Simulation summary

r2SCAN ΔSCF on r2SCAN+rVV10 geometries predicts that a C atom (in C4H10Ga; bonded to 3 H and C; one of 2 alike) of reacted GaEt3 (split into C4H10Ga (on Ru) and C2H5 (on Ru)) on O-precovered Ru(0001) (0.25 ML, hcp sites, 2×2) (coverage 0.99 per nm²) (remark: not checked against measurements; other products may be lower) has a core-level C 1s binding-energy shift (relative to C bonded to 3 H and C in gaseous GaEt3, after adding the adsorbate-free surface's work function) of -1.01 eV, an initial-state part of the C 1s shift (relative to C bonded to 3 H and C in gaseous GaEt3, after adding the adsorbate-free surface's work function) of 1.63 eV and a final-state (screening) part of the C 1s shift (relative to C bonded to 3 H and C in gaseous GaEt3, after adding the adsorbate-free surface's work function) of -2.64 eV. PBEsol ΔSCF on r2SCAN+rVV10 geometries predicts that a C atom (in a molecule with no bond to the surface; bonded to 3 H and N; one of 4 alike) of intact adsorbed Zr(NEtMe)4 on amorphous SiO2 with 4.1 Si-CH3 per nm² (coverage 0.69 per nm²) (remark: not checked against measurements; one small patch, and a learned potential made the glass) has a core-level C 1s binding-energy shift (relative to C bonded to 3 H and N in gaseous Zr(NEtMe)4) of -0.86 eV. r2SCAN ΔSCF on r2SCAN+rVV10 geometries gives a C atom (in C12H30HfN3; bonded to 2 H, N and C; one of 5 alike) of the adsorbed product of the step O-H* + Hf(NEt2)4 → O-Hf(NEt2)3* + HNEt2 on OH-terminated m-HfO2(-111) (terminal OH: 2.3 nm⁻², bridging OH: 2.3 nm⁻²) (coverage 0.76 per nm²) (remark: not checked against measurements; the product may have lower forms) a core-level C 1s binding-energy shift (relative to C bonded to 2 H, N and C in gaseous Hf(NEt2)4) of -0.05 eV, an initial-state part of the C 1s shift (relative to C bonded to 2 H, N and C in gaseous Hf(NEt2)4) of 0.72 eV and a final-state (screening) part of the C 1s shift (relative to C bonded to 2 H, N and C in gaseous Hf(NEt2)4) of -0.77 eV. r2SCAN ΔSCF on r2SCAN+rVV10 geometries gives a C atom (in C9H24HfN3; bonded to 2 H, N and C; C-N 1.46 Å, C-C 1.52 Å) of the adsorbed product of the step Hf(NEtMe)4 → Hf(NEtMe)3* + NEtMe* on pristine (0001) facet of α-phase Al2O3 (coverage 0.73 per nm²) (remark: not checked against measurements; the product may have lower forms) a core-level C 1s binding-energy shift (relative to C bonded to 2 H, N and C in gaseous Hf(NEtMe)4) of -0.84 eV, an initial-state part of the C 1s shift (relative to C bonded to 2 H, N and C in gaseous Hf(NEtMe)4) of -0.03 eV and a final-state (screening) part of the C 1s shift (relative to C bonded to 2 H, N and C in gaseous Hf(NEtMe)4) of -0.81 eV. r2SCAN ΔSCF on r2SCAN+rVV10 geometries predicts that a C atom (in CH3; bonded to 3 H, and to 3 Mo of the surface) of reacted AlHMe2 (split into CH3Al (on Mo), H (on Mo) and CH3 (on Mo)) on bare Mo(110) (coverage 0.89 per nm²) (remark: not checked against measurements; other products may be lower) has a core-level C 1s binding-energy shift (relative to C bonded to 3 H and Al in gaseous AlHMe2, after adding the adsorbate-free surface's work function) of -0.83 eV, an initial-state part of the C 1s shift (relative to C bonded to 3 H and Al in gaseous AlHMe2, after adding the adsorbate-free surface's work function) of 2.41 eV and a final-state (screening) part of the C 1s shift (relative to C bonded to 3 H and Al in gaseous AlHMe2, after adding the adsorbate-free surface's work function) of -3.24 eV.